DFT results

rhombohedral MoS2(0001) covered by tetragonal YB4(100) / r2SCAN+rVV10 / shortest distance across the interface: 1.91 angstrom / interfacial dipole energy: -1.17 eV
tetragonal SnO2(110) covered by cubic ScPtSb(110) / r2SCAN+rVV10 / interfacial work of separation: 1.53 J/m2 / shortest distance across the interface: 2.07 angstrom / interfacial dipole energy: -1.49 eV
cubic C(100)/SiO2(001) [P4_12_12] heterointerface / r2SCAN+rVV10 with HSE06 band edges / valence band offset Ev(C) − Ev(SiO2): 3.00 eV / conduction band offset Ec(C) − Ec(SiO2): 0.745 eV
rhombohedral Ga2O3(01-12) covered by hexagonal AlN(11-20) / r2SCAN+rVV10 / interfacial work of separation: 3.64 J/m2 / shortest distance across the interface: 1.81 angstrom / interfacial dipole energy: -0.545 eV
monolayer HfSSe stacked on monolayer HfSe2 / r2SCAN+rVV10 / adhesion energy: 13.9 meV/Å² / interfacial distance: 3.45 angstrom / interface dipole potential step: 0.00134 eV
Fm-3m AgCl(100) on Fd-3m Ge(100) / r2SCAN+rVV10 with HSE06 band edges / valence band offset Ev(AgCl) − Ev(Ge): -0.892 eV / conduction band offset Ec(AgCl) − Ec(Ge): 0.796 eV
cubic LaAlO3(110) covered by cubic NbO(110) / r2SCAN+rVV10 (remark: this method failed a lab check: work of separation) / interfacial work of separation: 1.68 J/m2
cubic NbFeSb(110) covered by tetragonal TiAl3(101), coincidence cell 2 / r2SCAN+rVV10 (remark: this method failed a lab check: work of separation) / interfacial work of separation: 3.12 J/m2
P63/mmc Dy(10-11) on P63/mmc Zr2N2S(10-10), fit 2 / r2SCAN+rVV10 / shortest distance across the interface: 2.20 angstrom / interfacial dipole energy: -1.04 eV
In0.0625Al0.1875Ga0.75N/Ga0.8125In0.1875N heterostructure on Ga0.8125In0.1875N(0001) / HSE06 + SOC (remark: this method failed a lab check: barrier for holes) / valence band offset Ev(In0.0625Al0.1875Ga0.75N) − Ev(In0.1875Ga0.8125N): -0.230 eV
interface between AuZr and a-HfO2 / r2SCAN with HSE06 band edges (remark: a learned potential made the glass; doubtful) / p-type Schottky barrier: 4.25 eV
CaSnO3/KTaO3 on PrScO3(001) / a dielectric-dependent hybrid + SOC / valence band offset Ev(CaSnO3) − Ev(KTaO3): -0.650 eV / calculated band gap Eg of CaSnO3: 4.61 eV / calculated band gap Eg of KTaO3: 3.68 eV
triclinic LiSnSe2 (lithium tin selenide) [P-1, No. 2] / r²SCAN / formation energy: -0.74 eV/atom
hexagonal Y-Mg-Ga compound YMgGa [P-62m, No. 189] / r²SCAN / formation energy: -0.58 eV/atom
Au(111) on TeO2(100) (paratellurite structure) / r2SCAN+rVV10 (remark: this method failed a lab check: a work of adhesion's change between two substrates) / interfacial work of separation: 0.360 J/m2 / effective work of adhesion min(W_sep, 2γ_metal): 0.362 J/m2 / wetting angle θ: 135 °
TiN on Si(111) / r²SCAN / interface energy E_int: 2.05 J/m2
Fm-3m Al(100) on I4/m Nb5Se4(100), fit 4 / r2SCAN+rVV10 / interfacial work of separation: 0.863 J/m2 / shortest distance across the interface: 2.60 angstrom / Φ(Al) − Φ(Nb5Se4): 0.266 eV
Pnma BiF3(101) on R-3m Sb2Te2Se(0001), fit 2 / r2SCAN+rVV10 / interfacial work of separation: 0.278 J/m2 / shortest distance across the interface: 3.07 angstrom / interfacial dipole energy: 0.503 eV
Pnma Sb2Se3(100) on F-43m GaP(100) / r2SCAN+rVV10 / interfacial work of separation: 0.365 J/m2 / shortest distance across the interface: 2.70 angstrom / interfacial dipole energy: -0.571 eV
monoclinic Pt3Si(110) contact on tetragonal CuBS2(101) / r2SCAN+rVV10 with HSE06 band edges (remark: this method failed a lab check: a barrier's change between two metals on one substrate) / n-type Schottky barrier: 1.84 eV / p-type Schottky barrier: 0.894 eV
P4/nmm PrOCl(001) on P63/mmc MoSe2(0001) / r2SCAN+rVV10 with HSE06 band edges (remark: 4f levels left out) / valence band offset Ev(PrOCl) − Ev(MoSe2): -2.60 eV / conduction band offset Ec(PrOCl) − Ec(MoSe2): 1.89 eV
tetragonal CuIn3Sb2Te2 [P-4m2, No. 115] / r²SCAN / volumetric mass density: 5.74 g cm⁻³ / decomposition energy ΔEd (compound minus competing phases): 11 meV atom⁻¹ / crystal binding energy relative to isolated atoms: 2.88 eV/atom
hexagonal MoTe2(0001) covered by tetragonal HfO2(001), coincidence cell 2 / r2SCAN+rVV10 / interfacial work of separation: 0.309 J/m2 / shortest distance across the interface: 3.28 angstrom / interfacial dipole energy: 0.151 eV
KTa0.25Sb0.75O3/NaTaO3 on SrTiO3(001) / a dielectric-dependent hybrid + SOC / valence band offset Ev(KTa0.25Sb0.75O3) − Ev(NaTaO3): -0.288 eV / calculated band gap Eg of KTa0.25Sb0.75O3: 3.58 eV / calculated band gap Eg of NaTaO3: 4.45 eV